First-principles data

* WN (Pm-3m), +2% biaxial strain in the (001) plane, other dimensions held: LAK density of states within about 0.2 eV of the Fermi level 0.249 states/eV per atom, energy relative to the unstrained cell 24.06 meV/atom, mean in-plane stress, positive in tension 16.20 GPa
* Ca2YMg3 (P4/mmm): DFT (PBEsol) density of states within about 0.2 eV of the Fermi level 1.050 states/eV per atom, shear modulus (Hill average) 15.74 GPa, Young's modulus (Hill average) 40.39 GPa, elastic constant C11 39.40 GPa, elastic constant C12 26.68 GPa, elastic constant C13 27.33 GPa
* MoAg₂Cu (I4/mmm), keeping the MoRh₂Cu lattice: r2SCAN meta-GGA density of states within about 0.2 eV of the Fermi level 0.824 states/eV per atom, mean Fermi velocity 2.589 10⁵ m/s
* NbPt2Cu (Pmmm): HSE06 hybrid DFT density of states within about 0.2 eV of the Fermi level 0.387 states/eV per atom, mean Fermi velocity 7.351 10⁵ m/s, shear modulus (Hill average) 101.4 GPa, Young's modulus (Hill average) 266.1 GPa, Poisson's ratio (Hill average) 0.312, longitudinal speed of sound in a polycrystal 4.925 km/s
* Ti₅W (Cmmm): HSE06 hybrid DFT density of states within about 0.2 eV of the Fermi level 0.696 states/eV per atom
* Ti₂ZnSn (I4̄m2): rSCAN density of states within about 0.2 eV of the Fermi level 0.645 states/eV per atom, mean Fermi velocity 2.138 10⁵ m/s
* Zr₂HgN (Cmcm): r2SCAN meta-GGA density of states within about 0.2 eV of the Fermi level 0.489 states/eV per atom
* SnSi₂ (Imma), biaxially strained by -1.5% in the (001) plane: optB88-vdW density of states within about 0.2 eV of the Fermi level 0.133 states/eV per atom
* In2GeS (R-3m): r2SCAN meta-GGA density of states within about 0.2 eV of the Fermi level 0.387 states/eV per atom, mean Fermi velocity 8.181 10⁵ m/s
* HgAl₂ (Fm3̄m), keeping the AuAl₂ lattice: HSE12+SOC density of states within about 0.2 eV of the Fermi level 0.173 states/eV per atom, mean Fermi velocity 9.280 10⁵ m/s
* CaLuSe2 (R-3m): DFT (PBEsol) density of states within about 0.2 eV of the Fermi level 0.335 states/eV per atom, mean Fermi velocity 6.813 10⁵ m/s, shear modulus (Hill average) 43.59 GPa, Young's modulus (Hill average) 108.4 GPa, elastic constant C11 126.0 GPa, elastic constant C12 33.61 GPa
* WMoRuPt (Pmmm): MS2 density of states within about 0.2 eV of the Fermi level 0.551 states/eV per atom, mean Fermi velocity 5.967 10⁵ m/s
* Pt₃Au₂ (P3̄m1), biaxially strained by +3% in the (112̄0) plane, cell otherwise fixed: DFT-LDA density of states within about 0.2 eV of the Fermi level 1.036 states/eV per atom
* AuIn2 (Fm-3m): r2SCAN-L density of states within about 0.2 eV of the Fermi level 0.354 states/eV per atom, mean Fermi velocity 11.61 10⁵ m/s
* infinite-layer SrCuO₂, biaxially strained by +0.8% in the (001) plane: optPBE-vdW density of states within about 0.2 eV of the Fermi level 0.195 states/eV per atom, mean Fermi velocity 6.386 10⁵ m/s, energy relative to the unstrained cell 1.601 meV/atom, mean in-plane stress, positive in tension 2.513 GPa
* BaPtZn₂Si (I4mm), keeping the BaPtZn₂Ge lattice: HSEsol density of states within about 0.2 eV of the Fermi level 0.340 states/eV per atom
* Au₂PdCuIn₂ (C2): r2SCAN meta-GGA density of states within about 0.2 eV of the Fermi level 0.387 states/eV per atom, Drude plasma energy (mean over directions) 6.574 eV, resistivity times mean free path, ρλ (mean over directions) 10.61 10⁻¹⁶ Ω m²
* Ti2NbTe2 (I4/mmm): HSE06+D3(BJ) density of states within about 0.2 eV of the Fermi level 0.436 states/eV per atom
* Ni₂In (Fd3̄m), keeping the Cu₂In lattice: r2SCAN meta-GGA density of states within about 0.2 eV of the Fermi level 1.162 states/eV per atom, spin polarisation near the Fermi level -56.93 %, largest spin moment on one atom 0.325 μB
* Ti₃Rh₂Pt (P4/mmm): rev-vdW-DF2 density of states within about 0.2 eV of the Fermi level 1.165 states/eV per atom
* Ba3MgO (Pm-3m), -1% biaxial strain in the (001) plane: DFT-LDA density of states within about 0.2 eV of the Fermi level 1.022 states/eV per atom, energy relative to the unstrained cell 0.616 meV/atom, mean in-plane stress, positive in tension -0.384 GPa
* Pt₄CuAl₃ (P4/mmm): DFT (PBEsol) density of states within about 0.2 eV of the Fermi level 0.264 states/eV per atom
* Ir4Ga4AlB (C2/m): r2SCAN meta-GGA density of states within about 0.2 eV of the Fermi level 0.272 states/eV per atom
* TiRhPdCu (Pmmm), keeping the ZrRhPdCu lattice: DFT-LDA density of states within about 0.2 eV of the Fermi level 0.313 states/eV per atom, mean Fermi velocity 2.938 10⁵ m/s
* LiRh₂Al (Fm3̄m): GAM density of states within about 0.2 eV of the Fermi level 0.740 states/eV per atom, mean Fermi velocity 5.065 10⁵ m/s
* Pd₂Al (C2/m): optB88-vdW density of states within about 0.2 eV of the Fermi level 0.361 states/eV per atom
* CSi4 (C2/m): DFT-LDA density of states within about 0.2 eV of the Fermi level 0.086 states/eV per atom
* La₂CuAu (Amm2), keeping the La₂PtAu lattice: HSE06 hybrid DFT density of states within about 0.2 eV of the Fermi level 0.619 states/eV per atom, mean Fermi velocity 3.917 10⁵ m/s
* NbIrCo (P63/mmc), +2.4% uniaxial strain along [11-20]: r2SCAN meta-GGA density of states within about 0.2 eV of the Fermi level 0.752 states/eV per atom, energy relative to the unstrained cell 8.620 meV/atom, uniaxial stress, positive in tension 8.283 GPa
* SrCuIn (C2/m), on the lattice of SrAgIn: DFT (PBEsol) density of states within about 0.2 eV of the Fermi level 0.540 states/eV per atom, Drude plasma energy (mean over directions) 3.328 eV, resistivity times mean free path, ρλ (mean over directions) 24.37 10⁻¹⁶ Ω m²
* Ti₂W₃ (R3̄m), biaxially strained by +3% in the (0001) plane, cell otherwise fixed: r2SCAN meta-GGA density of states within about 0.2 eV of the Fermi level 1.158 states/eV per atom, energy relative to the unstrained cell 41.78 meV/atom, mean in-plane stress, positive in tension 12.89 GPa
* Ca₂P (I4₁/amd): DFT-LDA density of states within about 0.2 eV of the Fermi level 0.926 states/eV per atom